Simulation summary

[r2SCAN+rVV10 with HSE06 band edges] 3R-MoS2 (R3m), interstitial Co (remark: a lower state may be missing; less sure for a partly filled d or f shell; a charge may not be stable): transition level above valence band (+1/0) = 0.80 eV, transition level below conduction band (+1/0) = 0.63 eV, transition level above valence band (0/-1) = 0.83 eV, transition level below conduction band (0/-1) = 0.59 eV
[r2SCAN] beta-trisilicon tetranitride, point defect Zn_Si, total spin moment of 1 μB in the -1 charge state and 0 μB in the -2 charge state (remark: this method missed its lab check): transition level above valence band (-1/-2) = 1.00 eV, transition level below conduction band (-1/-2) = 3.98 eV
[G0W0 from r2SCAN + r2SCAN+rVV10 relaxation energies] GeAsSe (Pnna), interstitial P (remark: a lower state may be missing; the guest may have taken a host atom's site; a charge may not be stable; not converged with the cell's size; not checked against measurements): transition level above valence band (+2/+1) = 0.56 eV
[rev-vdW-DF2] substitutional defect F_O in an unsupported SnO sheet one monolayer thick (remark: such values missed their lab check): transition level above valence band (+1/0) = 1.81 eV, transition level below conduction band (+1/0) = 1.24 eV, transition level relative to the vacuum level (+1/0) = -3.78 eV, transition level above valence band (0/-1) = 2.49 eV, transition level below conduction band (0/-1) = 0.56 eV, transition level relative to the vacuum level (0/-1) = -3.09 eV
[DD-RSH-CAM] ZnInGaO4 (IGZO) (R3m, #160), point defect Sb_Zn (remark: the host's gap may be too wide): transition level above valence band (+3/+1) = 3.55 eV, transition level below conduction band (+3/+1) = 0.92 eV
[dielectric-dependent range-separated hybrid r2SCAN] F_Se point defect in suspended monolayer 1T-SnSe2 (remark: depends on the cell's size; such values missed their lab check): transition level above valence band (0/-1) = 2.16 eV, transition level below conduction band (0/-1) = 0.20 eV, transition level relative to the vacuum level (0/-1) = -4.88 eV
[DD-r2SCAN] alpha-aluminum(III) oxide (R-3c, #167), point defect Os_Al, total spin moment of 1 μB in the 0 charge state and 0 μB in the -1 charge state: transition level above valence band (0/-1) = 6.01 eV, transition level below conduction band (0/-1) = 4.14 eV
[DD-RSH-CAM + a hydrogenic model with r2SCAN's band mass] hexagonal moly disilicide, point defect Bi_Si (remark: an unsure finite-size correction; spin-orbit coupling matters here, and is left out; this method missed its lab check): transition level above valence band (+1/0) = 0.36 eV, transition level below conduction band (+1/0) = 0.00 eV
[r2SCAN with HSE06 band edges] ZrO2 (Pca21), Si on O's site, on the 4a site with 3 Zr + 1 O neighbours at a mean 2.23 Å (remark: a charge may not be stable; the host's gap may be too narrow): transition level above valence band (+2/+1) = 3.84 eV, transition level below conduction band (+2/+1) = 1.66 eV, transition level above valence band (+1/0) = 3.87 eV, transition level below conduction band (+1/0) = 1.63 eV
[r2SCAN+rVV10 + spin-orbit coupling] extra H atom on the surface of free-standing puckered monolayer GeSe (remark: such values missed their lab check): transition level above valence band (+1/-1) = 0.81 eV, transition level below conduction band (+1/-1) = 0.76 eV, transition level relative to the vacuum level (+1/-1) = -4.16 eV
[HISS] monoclinic gallium sesquioxide, point defect Li_Ga, on Ga bonded to 4 O at 1.84 Å on average, magnetization 1 μB per cell at charge -1 and 0 μB per cell at charge -2, not the lowest-energy form at charge -2 (remark: this method missed its lab check): transition level above valence band (-1/-2) = 2.46 eV, transition level below conduction band (-1/-2) = 2.93 eV
[r2SCAN+rVV10 on r2SCAN geometries] an extra Ga atom in amorphous SiO2, mean over cells' lowest sites (remark: not checked against measurements; a learned potential made the glass): transition level above valence band (+3/+1) = 0.45 eV, transition level above valence band (+1/0) = 4.65 eV
[DD-r2SCAN] m-hafnium(IV) oxide, point defect Fe_Hf, total spin moment of 5 μB in the +1 charge state and 4 μB in the 0 charge state (remark: the spin is unsure): transition level above valence band (+1/0) = 1.14 eV, transition level below conduction band (+1/0) = 5.44 eV
[DD-r2SCAN] diamond-cubic Ge (Fd-3m), P on Ge's site next to P on Ge's site, in its lowest form at each charge (remark: the pair may not be bound): transition level above valence band (+2/+1) = 0.07 eV, pressure coefficient of the transition level's height above the valence band (+2/+1) = 8 meV/GPa, pressure coefficient of the transition level's depth below the conduction band (+2/+1) = 40 meV/GPa
[HSE06] GeSi3 (P-4m2), Te on Ge's site, an ordered alloy (remark: not converged with the cell's size; a less sure level; may be too deep; this method missed its lab check): transition level above valence band (+1/0) = 0.90 eV, transition level below conduction band (+1/0) = 0.02 eV
[r2SCAN with HSE06 band edges] hafnon (hafnium(IV) silicate), point defect Ti_Si (remark: less sure for a partly filled d or f shell; the carriers may be the host's own; a charge may not be stable; the host's gap may be too narrow; this method missed its lab check): transition level above valence band (-1/-2) = 6.84 eV, transition level below conduction band (-1/-2) = 0.41 eV
[rev-vdW-DF2] tellurium adatom on a single layer of GaTe in vacuum, with no substrate (remark: such values missed their lab check): transition level above valence band (+1/0) = -0.14 eV, transition level below conduction band (+1/0) = 1.59 eV, transition level relative to the vacuum level (+1/0) = -5.64 eV, transition level above valence band (0/-1) = 1.77 eV, transition level below conduction band (0/-1) = -0.32 eV, transition level relative to the vacuum level (0/-1) = -3.73 eV
[HSE06] ferroelectric lithium metaniobate, point defect As_Li (remark: the host's gap is unsure): transition level above valence band (+4/+2) = 3.09 eV, transition level below conduction band (+4/+2) = 2.14 eV
[r2SCAN with HSE06 band edges + a hydrogenic model with r2SCAN's band mass] ZnSe (zinc monoselenide), point defect Al_Zn (remark: the host's gap may be too narrow; this method missed its lab check): transition level above valence band (+1/0) = 2.40 eV, transition level below conduction band (+1/0) = 0.02 eV [observed: ZnSe (F-43m): defect level below the conduction band = 25.7 meV (for Al, donor, Zn site), defect level below the conduction band = 26.3 meV, or 0.0263 eV (for Al, donor)]
[HSE06] GaN (gallium mononitride), point defect Ni_i, total spin moment of 2 μB in the +2 charge state and 1 μB in the +1 charge state: transition level above valence band (+2/+1) = 1.28 eV, transition level below conduction band (+2/+1) = 1.93 eV
[HSE06] 4H-SiC (P63mc), F on C's site next to interstitial F, in its lowest form at each charge (remark: not checked against measurements): transition level above valence band (+1/0) = 2.63 eV, pressure coefficient of the transition level's height above the valence band (+1/0) = 5 meV/GPa, pressure coefficient of the transition level's depth below the conduction band (+1/0) = -3 meV/GPa
[DD-RSH-CAM] wurtzite BeO (P63mc), interstitial P (remark: a lower state may be missing; the host's gap may be too wide; this method missed its lab check): transition level above valence band (+1/0) = 5.64 eV, transition level below conduction band (+1/0) = 6.04 eV, transition level above valence band (0/-1) = 7.02 eV, transition level below conduction band (0/-1) = 4.65 eV
[dielectric-dependent range-separated hybrid r2SCAN] Al on Mo's site in free-standing monolayer 2H-MoSe2 (remark: such values missed their lab check): transition level above valence band (+1/0) = 0.23 eV, transition level below conduction band (+1/0) = 2.21 eV, transition level relative to the vacuum level (+1/0) = -5.76 eV, transition level above valence band (0/-1) = 1.37 eV, transition level below conduction band (0/-1) = 1.06 eV, transition level relative to the vacuum level (0/-1) = -4.61 eV
[r2SCAN+rVV10 + spin-orbit coupling] carbon substituting for selenium in a free-standing 2H Janus MoSSe single layer (remark: such values missed their lab check): transition level above valence band (0/-1) = 1.17 eV, transition level below conduction band (0/-1) = 0.43 eV, transition level relative to the vacuum level (0/-1) = -4.64 eV
[HSE06] alpha-quartz silicon(IV) oxide, Cu_i-C_Si, ground-state configuration in each charge state (remark: not checked against measurements): transition level above valence band (+1/0) = 4.52 eV, pressure coefficient of the transition level's height above the valence band (+1/0) = 351 meV/GPa, pressure coefficient of the transition level's depth below the conduction band (+1/0) = -246 meV/GPa
[r2SCAN with HSE06 band edges] ordered Hf0.5Zr0.5O2 (Cmmm, #65), point defect Cr_i (remark: a lower state may be missing; less sure for a partly filled d or f shell; the host's gap may be too narrow): transition level above valence band (+3/+2) = 3.50 eV, transition level below conduction band (+3/+2) = 1.80 eV, transition level above valence band (+2/+1) = 4.31 eV, transition level below conduction band (+2/+1) = 0.99 eV, transition level above valence band (+1/0) = 4.58 eV, transition level below conduction band (+1/0) = 0.72 eV
[r2SCAN] diamond cubic Si (Fd-3m), vacancy of Si next to interstitial F, in its lowest form at each charge: transition level above valence band (+1/0) = 0.21 eV, pressure coefficient of the transition level's height above the valence band (+1/0) = -36 meV/GPa, pressure coefficient of the transition level's depth below the conduction band (+1/0) = 18 meV/GPa
[PBEsol on r2SCAN geometries] an extra La atom in amorphous Al2SiO5, mean over cells' lowest sites (remark: not checked against measurements; a learned potential made the glass; charge or spin leaves the guest in some cells): transition level above valence band (+1/0) = 3.18 eV
[rev-vdW-DF2] hydrogen adatom on a single layer of GaSe in vacuum, with no substrate (remark: the same atoms are lower as another defect; one charge is never the lowest in HSE06 (negative U); such values missed their lab check): transition level above valence band (+1/0) = 1.33 eV, transition level below conduction band (+1/0) = 0.53 eV, transition level relative to the vacuum level (+1/0) = -4.69 eV, transition level above valence band (0/-1) = 1.30 eV, transition level below conduction band (0/-1) = 0.57 eV, transition level relative to the vacuum level (0/-1) = -4.72 eV
[DD-RSH-CAM] hexagonal boron nitride, point defect Co_B (remark: less sure for a partly filled d or f shell; a charge may not be stable; this method missed its lab check): transition level above valence band (-1/-2) = 6.69 eV, transition level below conduction band (-1/-2) = 0.04 eV
[HSE06 on r2SCAN geometries] interstitial Al in phosphosilicate glass, one P to every eight Si, mean over the most stable site of each cell (remark: not checked against measurements; the glass is a bond-switching model; charge or spin leaves the guest in some cells): transition level above valence band (+1/0) = 4.14 eV
[dielectric-dependent range-separated hybrid r2SCAN] Os_Pt point defect in suspended monolayer 1T-PtSe2 (remark: such values missed their lab check): transition level above valence band (-1/-2) = 2.63 eV, transition level below conduction band (-1/-2) = -0.15 eV, transition level relative to the vacuum level (-1/-2) = -3.81 eV